Simulation summary

t-HfO2 (110) slab in vacuum (P42/nmc, 5 cation layers), indexed on a 3.6 × 3.6 × 5.2 Å cell, bare, held to its symmetry by PBEsol on r2SCAN+rVV10 geometries (remark: not checked against measurements) => energy of the parent bulk crystal relative to the bulk monoclinic (P21/c) phase 134.8 meV per cation
H_i defect in amorphous In-Ga oxide, cation ratio In:Ga = 2:1, charge +1, as a hydroxyl whose O is bonded to Ga at 1.95 Å, Ga at 2.03 Å, In at 2.32 Å, with the next O 1.78 Å from H by r2SCAN (remark: a learned potential made the glass; this method's wavenumbers just missed their lab check) => harmonic O–H stretch wavenumber 3148 cm⁻¹, d_O-H 0.994 Å, H Bader charge 0.62 e
SrCu2Ga [R-3m], r2SCAN structure by PBEsol => average Fermi velocity 8.29 ×10⁵ m/s
clean TiN(100) versus NH2/NH-terminated amorphous Si3N4 (4.3 and 4.3 nm⁻², respectively), initial uptake of bis(cyclopentadienyl)ruthenium after the inhibitor pyridine (100 Pa; a layer with a one-molecule gap in each cell wherever it stays), precursor at 10 Pa by transition-state theory on optB88-vdW//r2SCAN+rVV10 (no better than guessing on published processes) (remark: r2SCAN+rVV10 missed its lab check on sticking probabilities; first steps on ideal surfaces, not a film's selectivity; one patch of a glass that a learned potential made; the limits are for a further step that takes 1 s or no time; the slab has a lower form; this approach missed its lab check on selectivity; uptake on TiN(100) is rough) => lower limit of the base-10 logarithm of the rate of uptake on TiN(100) relative to that on Si3N4 at 150 °C -9.6, lower limit of the base-10 logarithm of the rate of uptake on TiN(100) relative to that on Si3N4 at 250 °C -10.0, lower limit of the base-10 logarithm of the rate of uptake on TiN(100) relative to that on Si3N4 at 350 °C -8.9, upper bound on log10(r_TiN(100)/r_Si3N4) at 150 °C 0.8, upper bound on log10(r_TiN(100)/r_Si3N4) at 250 °C 0.8, upper bound on log10(r_TiN(100)/r_Si3N4) at 350 °C 0.8
beta-silicon nitride [P6_3/m], Zn dopant on a Si site by G0W0@r2SCAN + r2SCAN relaxation energies (remark: the host's gap may be too narrow; not converged with the cell's size; not checked against measurements) => (-/2-) level relative to the valence band maximum 1.71 eV
amorphous InGaZnO4 quenched at 270 K/ps, O atom (of a hydroxyl; neighbours In at 2.22 Å (which has 6 O), In at 2.24 Å (3 O), Zn at 2.24 Å (5 O); H at 0.967 Å; 0.97 Å from the defect) at interstitial H (charge -1; as a hydroxyl; nearest metals Zn at 2.5 Å, In at 2.5 Å, In at 2.7 Å, Zn at 2.7 Å and Zn at 2.8 Å) by LAK on r2SCAN geometries (remark: such values missed their lab check; a learned potential made the glass; the structure isn't a minimum in HSE06; it may ionize in a larger cell; metals trap two of the electrons, and in HSE06 such forms are almost never as stable as charge +1; includes a lasting rearrangement of the glass) => ¹⁷O quadrupole coupling constant (C_Q) -6.51 MHz, quadrupole asymmetry parameter η 0.32
excess chlorine atom in a-Ru50Ta50, mean over cells, at the most stable site by r2SCAN (remark: a learned potential made the glass) => distance from Cl to the nearest host atom 2.42 Å, coordination number of Cl 5.7
diamond(111), with one H on each top C atom, band of the bend of CH bonded to three C (mixed with the umbrella of CH3 bonded to Si; 7 modes per cell) at the reacting site after the step C-H* + SiMe3(NMe2) → C-SiMe3* + HNMe2, 0.9 nm² cell by r2SCAN+rVV10 (remark: not checked against measurements; the product may have lower forms) => IR intensity per cell with the field normal to the surface 12 km/mol
amorphous Al2O3 with 7.2 OH per nm², reaction O-H* + SiHCl3 → O-SiHCl2* + HCl, 1.11 nm² cell, gas at 10 Pa by transition-state theory on HSE06-D3(BJ)//r2SCAN+rVV10 (remark: r2SCAN+rVV10 missed its lab check on sticking probabilities; includes a surface proton's move; one patch of a glass that a learned potential made; other bonds change too; the slab has a lower form) => activation energy of the reaction from the adsorbed state, from the local Arrhenius slope at 250 °C 0.14 eV, log10 of the forward rate constant from the adsorbed state (s⁻¹) at 250 °C 11.5
amorphous SiO2 with 4.1 OH per nm², reaction O-H* + Si(nPr)(OMe)3 → O-Si(nPr)(OMe)2* + MeOH (Si(nPr)(OMe)3 = trimethoxy(propyl)silane), 1.45 nm² cell by rev-vdW-DF2//r2SCAN+rVV10 (remark: r2SCAN+rVV10 missed its lab check on barriers; one patch of a glass that a learned potential made; the slab has a lower form) => activation energy from the adsorbed state 1.32 eV, transition-state energy referenced to the reactants at infinite separation -0.04 eV
W(110) (clean surface), reaction HfCp(NMe2)3 → C11H22HfN3* + H* (by C-H scission; HfCp(NMe2)3 = (cyclopentadienyl)tris(dimethylamido)hafnium) at a full inhibitor layer of pyrrole (bound by pyrrole → C4H4N* + ½ H2; 4.7 per nm²), less one molecule per cell,, 1.48 nm² cell by r2SCAN+rVV10 (remark: not checked against measurements; a product has no bond to the surface, and might desorb) => ΔE, separated reactants → adsorbed products -0.45 eV
Ti2InC [P63/mmc], r2SCAN structure by r2SCAN with spin–orbit coupling + Boltzmann transport with a constant mean free path (remark: the same calculation in r2SCAN missed its lab check; the mean Hall coefficient's sign depends on the scattering that is assumed; so anisotropic that a polycrystal's value can lie far from the mean) => ordinary Hall coefficient R_0 at 295 K in a weak field parallel to a (negative for electron-like carriers) -1.69 ×10⁻¹⁰ m³/C, normal Hall coefficient at 295 K in a weak magnetic field parallel to c (negative for n-type conduction) 3.30 ×10⁻¹⁰ m³/C, direction-averaged ordinary low-field Hall coefficient R_H at 295 K (negative for electrons) -0.025 ×10⁻¹⁰ m³/C
ZrCl(NH2)2⁺ formation from gas-phase ZrCl2(NH2)2 (e⁻ + ZrCl2(NH2)2 → ZrCl(NH2)2⁺ + Cl + 2e⁻) by B2GP-PLYP-D3(BJ)//ωB97X-D3(BJ) (remark: not checked against measurements) => reaction threshold energy from thermochemistry at 0 K 11.54 eV
amorphous SiBCN with 8% H (modelled as Si28B24N54C8H10), one NH3 molecule by transition-state theory on r2SCAN on r2SCAN+rVV10 geometries (remark: not checked against measurements; the glass is a bond-switching model; for the intact gas, which may also react with the glass; uncertain by an order of magnitude or more; a real film may be far more permeable; in some cells the gas only turns or shifts at the saddle, or the barrier is only a lower bound for its path, or a lower path may be missing, or counted from a lower form of the glass) => log10 permeability in mol/(m s Pa) at 200 °C (dilute-gas limit, median of 5 cells) -26.0, log10 permeability in mol/(m s Pa) at 400 °C (dilute-gas limit, median of 5 cells) -22.9
cobalt [P6_3/mmc], O(i) migration, ferromagnetic, in the fastest direction, nearly isotropic, under 1 bar of O2, as if the solution stayed dilute and no compound formed by r2SCAN + harmonic transition-state theory on rescaled RPBE geometries and vibrations (remark: the same calculation in RPBE missed its lab check on diffusivities; this functional tends to overestimate metals' moments) => log10 permeability in atoms/(m·s) at 400 °C 13.4, log10 permeability in atoms/(m·s) at 800 °C 15.2
Al3Sc [Pm-3m], off-center Ir on Sc's site by r2SCAN (remark: not checked against measurements) => defect formation energy relative to the lowest-energy Ir site at the Al-rich limit where a native defect becomes spontaneous 0.16 eV, defect formation energy relative to the lowest-energy Ir site at the Sc-rich limit where a native defect becomes spontaneous 3.62 eV, E_f − E_f,min for Ir sites at mid-range chemical potentials 1.89 eV
interstitial H in amorphous In-Ga-Zn oxide (In:Ga:Zn = 1:2:1), charge +1, as a hydroxyl whose O is bonded to Ga at 1.90 Å, Ga at 1.97 Å, with the next O 2.24 Å from H by r2SCAN (remark: a learned potential made the glass; this method's wavenumbers just missed their lab check) => harmonic O–H stretch wavenumber 3634 cm⁻¹, d_O-H 0.971 Å, H Bader charge 0.59 e
CH3CH(CH3)NC(CH3)NC(CH)CH3 adsorbed on Al/Ni-terminated NiAl(110) by rev-vdW-DF2 (remark: this method missed its lab check) => formation energy w.r.t. CH4(g) + NH3(g) + H2(g) 6.53 eV
native cobalt oxide, modelled as wurtzite CoO(0001) with 5.7 bridging OH/nm², tetrakis(dimethylamido)molybdenum adsorbed, 1.40 nm² cell by transition-state theory on HSE06-D3(BJ)//r2SCAN+rVV10 (remark: not checked against measurements; an electron probably moves on adsorption; includes a rearrangement of the surface) => Arrhenius activation energy of molecular desorption at 250 °C 1.13 eV, log10 of the molecular desorption rate constant in s⁻¹ at 150 °C 7.4, log10 of the molecular desorption rate constant in s⁻¹ at 250 °C 10.0, log10 of the molecular desorption rate constant in s⁻¹ at 350 °C 11.8, log10 of the molecular desorption rate constant in s⁻¹ at 450 °C 13.0
gaseous MoI5, name: molybdenum pentaiodide by binary-encounter-Bethe (BEB) theory on Hartree-Fock orbitals with an ωB97M-V threshold (remark: not checked against measurements; Hartree-Fock's electronic state may differ from DFT's) => total electron ionization (EI) cross-section maximum 29.5 Å², electron energy at the ionization cross section maximum 56 eV
gaseous IrCp(C2Me2)(CO), name: (2-butyne)(carbonyl)(cyclopentadienyl)iridium by ωB97M-V without VV10//ωB97X-D3(BJ) => μ_tot 2.67 D
gaseous Ta(OEt)3, name: triethoxotantalum by binary-encounter-Bethe (BEB) theory on Hartree-Fock orbitals with an ωB97M-V threshold (remark: not checked against measurements; Hartree-Fock's electronic state may differ from DFT's) => σ_ion (total, electron impact, 50 eV) 24.1 Å², σ_ion (total, electron impact, 70 eV) 25.7 Å², σ_ion (total, electron impact, 100 eV) 25.3 Å², σ_ion (total, electron impact, 200 eV) 20.4 Å², σ_ion (total, electron impact, 500 eV) 12.2 Å², σ_ion (total, electron impact, 1000 eV) 7.42 Å²
Mo(NH2)(CO)2_ads → Mo(NH2)(CO)_ads + CO_ads on Mo2N(001) (β phase, Mo/N surface termination) by harmonic transition-state theory on rev-vdW-DF2 (remark: this method missed its lab check on barriers; the surface itself rearranges) => log10 of the rate constant of the forward reaction in s⁻¹ at 200 °C 1.6, log10 of the rate constant of the forward reaction in s⁻¹ at 300 °C 3.5, log10 of the rate constant of the forward reaction in s⁻¹ at 400 °C 4.8
dissociation of adsorbed Ni(CO)2 into adsorbed Ni(CO) and CO on Ni/Si-terminated NiSi(010) (lattice parameters b < a < c) by rev-vdW-DF2 (remark: this method missed its lab check) => activation barrier relative to the adsorbed reactant 0.04 eV
SO2 adsorbed on a free monolayer of MoS2, coverage 0.72 per nm², intact by r2SCAN+rVV10 (remark: not checked against measurements) => adsorption energy (negative if bound) -0.24 eV
reaction NClBr(g) + e⁻ → NBr⁺(g) + Cl⁻(g) + e⁻ by PBE0-D3(BJ)//ωB97X-D3(BJ) (remark: not checked against measurements) => reaction threshold energy from thermochemistry at 0 K 9.22 eV
amorphous In-Ga-Zn-O (In:Ga:Zn = 5:1:6), Zn atom (bonded to 4 O; 3.18 Å from the defect) at interstitial H (charge -1; as H on metal; nearest metals Zn at 1.7 Å, Zn at 1.8 Å, Zn at 2.7 Å, Zn at 3.1 Å and Zn at 3.2 Å) by LAK on r2SCAN geometries (remark: such values missed their lab check; a learned potential made the glass; usually not the lowest form at this charge) => ⁶⁷Zn quadrupole coupling C_Q (eQV_zz/h) -21.4 MHz
gas-phase dissociative electron attachment e⁻ + AlMe3(PMe3) → AlMe3⁻ + PMe3 by B2GP-PLYP-D3(BJ)//ωB97X-D3(BJ) (remark: not checked against measurements) => reaction threshold energy from thermochemistry at 0 K 1.08 eV
TaCl2 + Br⁺ + 2e⁻ channel in the electron ionization of gas-phase TaCl2Br by ωB97M-V//ωB97X-D3(BJ) (remark: not checked against measurements; a ground state's spin is unsure) => reaction threshold energy from thermochemistry at 0 K 15.75 eV
BuSH adsorbed on hydroxylated monoclinic ZrO2(-111), with 4.5 bridging OH per nm², coverage 0.75 per nm², reacted: split into C4H9S (on Zr) and H (on O), 1 S-H bond opened by HSE06-D3//r2SCAN+rVV10 (remark: not checked against measurements; other products may be lower) => energy of reactive adsorption from the gas phase, negative for exothermic adsorption -1.56 eV
iron [Im-3m], N(i) migration, ferromagnetic, under 1 bar each of NH3 and H2, as if the solution stayed dilute and no compound formed by RPBE + harmonic transition-state theory (remark: this method missed its lab check on diffusivities; beyond the dilute limit, so only a formal value) => log10 permeability in atoms/(m·s) at 800 °C 16.5
B1 magnesium oxide, Nb dopant on a Mg site, charge +3, no free-carrier scattering, 1e20 defects/cm³ by HSE06 (partly with r2SCAN force constants) + T-matrix and Boltzmann transport (remark: the same calculation in r2SCAN missed its lab check on dopants that give free carriers; the defect's scattering is probably a little low) => lattice thermal conductivity (T = 300 K, boundary mean free path Λ_b = 20 nm) 14.9 W/(m K), lattice thermal conductivity (T = 300 K, boundary mean free path Λ_b = 100 nm) 22.2 W/(m K), lattice thermal conductivity (T = 300 K, boundary mean free path Λ_b = 1000 nm) 29.7 W/(m K)